Calculated properties

orthorhombic AlIn2Sc3N6 (Pmm2), neutral missing In atom (site 1 of 2), supercell of 48 atoms; PBEsol (remark: doubtful: the moment doesn't fit the electron count, so bands are partly filled on this k-mesh); total spin moment per cell: 0.601 μB; largest atomic spin magnetic moment: 0.040 μB
monoclinic ordered In0.75Al0.25N (Pc), C on the N site (site 4 of 4), 1 out of 16; PBEsol+D3(BJ); total spin moment per cell: 0.954 μB; largest atomic spin magnetic moment: 0.386 μB
tetragonal RuCaO4 (I4_1/amd), neutral interstitial H, supercell of 48 atoms; rVV10; total spin moment per cell: 1 μB; largest atomic spin magnetic moment: 1.007 μB
monoclinic PbMgKCs (P2_1/m), Li on the Mg site, 1 out of 8; r2SCAN; total spin moment per cell: 1 μB
orthorhombic CoCs2SiO4 (Cmc2_1), Al on the Si site, 1 out of 4; r2SCAN+rVV10; total spin moment per cell: 13 μB; largest atomic spin magnetic moment: 2.658 μB
HfZrPtS6 (P3m1), As substituting for S (site 5 of 6), 1 in 24; r2SCAN+D3(BJ); total spin moment per cell: 1 μB; largest atomic spin magnetic moment: 0.213 μB
triclinic AgVO3 (silver metavanadate) (P1), Zn on the Ag site (site 2 of 4), 1 out of 8; vdW-DF-cx; total spin moment per cell: 1 μB; largest atomic spin magnetic moment: 0.632 μB
CrAsSe (P213), neutral Cr vacancy, 24-atom cell; r2SCAN; total spin moment per cell: 18 μB; largest atomic spin magnetic moment: 3.088 μB
monoclinic CdPbOCl2 (P2_1/c), neutral missing Cl atom (2-fold site), supercell of 40 atoms; SOGGA; total spin moment per cell: 1.003 μB; largest atomic spin magnetic moment: 0.165 μB
monoclinic WGdO4Cl (C2/m), Te on the Cl site, 1 out of 4; r2SCAN; total spin moment per cell: 29 μB; largest atomic spin magnetic moment: 6.764 μB
monoclinic CuLi5O4 (C2/m), neutral Li-on-Cu antisite defect, supercell of 40 atoms; r2SCAN; total spin moment per cell: 2 μB; largest atomic spin magnetic moment: 0.437 μB
trigonal Al4GaInP6 (P3m1), neutral missing Al atom (site 2 of 4), supercell of 36 atoms; PBEsol (remark: doubtful: the cell isn't fully relaxed); total spin moment per cell: 0.975 μB; largest atomic spin magnetic moment: 0.151 μB